With optB88-vdW, we obtain for tetragonal CaZnSn2 [#123] an energy of formation of -0.4 eV per atom.
With r²SCAN, we obtain for Sc2Si2O7 [P21/m] (on the lattice of Y2Si2O7) a theoretical band gap of 4.5 eV.